DFT results

Calculations on TlKS (Pnma) with MS-PBEl yield a hole mass (harmonic mean over directions) of 1.594 m_e. With r2SCAN, we obtain for Na2SrBe2F8 (R-3m) an electron effective mass of 0.57 electron masses. With r2SCAN, we obtain for CoSi (C2/m) a mean distance from the Si site to its 6 nearest neighbours of 2.334 Å. With r2SCAN, we obtain for Co₃Ni₃Ru (R3m, no. 160) (+2.25% (0001) biaxial strain, out-of-plane dimension fixed) a spin polarisation near the Fermi level of -57.05 %, a largest spin moment on one atom of 2.047 μB, an energy relative to the unstrained cell of 16.94 meV/atom and a mean in-plane stress, positive in tension of 10.17 GPa. Calculations on F₅In₂Pd (P4/mmm, no. 123) ((001) in-plane biaxial strain of +2%) with PBEsol yield a refractive index at 193 nm of 1.222 and an extinction coefficient at 193 nm of 1.522. With SCAN, we obtain for C₂InSnV₄ (P6̄m2, no. 187) (remark: doubtful: the average over energy may be far from the value at the Fermi level itself, and can even change the other way) a density of states within about 0.2 eV of the Fermi level of 0.728 states/eV per atom. Calculations on As₂Ga₂InSb (P3m1, no. 156) with PET-OMAD-S (machine-learned potential) (remark: without LO-TO splitting) yield a highest zone-center phonon of 248 cm⁻¹. With TPSS, we obtain for BaCu2O2 (I41/amd) (+3% biaxial strain in the (001) plane, other dimensions held) a calculated smallest direct gap of 1.325 eV.